When selenium-site bismuth (BiSe) (3-fold site) in γ-Sr2GeSe4 (1 out of 16) is calculated with PET-OMat-S (machine-learned potential), the substitution energy is 2.34 eV.
When germanium-site arsenic (AsGe) in La2GeI2 (space group R-3m) (1 out of 7) is calculated with HSE06+D3(BJ) (remark: doubtful: it includes the strain energy of another functional's geometry), the substitution energy is -1.95 eV.
We ran MACE-MPA-0 (machine-learned potential) on palladium-site lithium (LiPd) in Sn2Cu2Pd (space group P-6m2) (1 out of 6) and found that its substitution energy is 0.33 eV.
When strontium-site scandium (ScSr) (4-fold site) in ordered Sr4.5Ca0.5Si3 (space group C2/m) (1 out of 18) is calculated with vdW-DF (remark: doubtful: it includes the strain energy of another functional's geometry), the substitution energy is 0.25 eV.
When magnesium-site calcium (CaMg) (site 6 of 6) in CuYMg4 (space group Cmmm) (1 out of 32) is calculated with r2SCAN+rVV10 (remark: doubtful: it includes the strain energy of another functional's geometry), the substitution energy is 0.36 eV.
We ran r2SCAN meta-GGA on tungsten-site iridium (IrW) in omega-tungsten diboride (1 out of 16) and found that its substitution energy is 1.73 eV.
When indium-site aluminum (AlIn) (next to 4 S) in ordered In3Se1.5S2.5 (space group R3m) (1 out of 12) is calculated with r2SCAN meta-GGA, the substitution energy is -0.92 eV.
When Pt substituting for Pd (4-fold site) in Ba2YPd3Sb4 (space group C222) (1 in 9) is calculated with r2SCAN meta-GGA, the substitution energy is 0.02 eV.